First-principles data

diamond(100)-(2×1), with one H on each dimer atom, after replacing 4.0 H per nm² by Cl, reaction H(surface) + 1/2 Cl2(g) → Cl(surface) + 1/2 H2(g), 1.01 nm² cell / HSE06//r²SCAN+rVV10 (remark: r2SCAN+rVV10 missed its lab check on metals) / mean reaction energy (from zero up to this coverage) -0.08 eV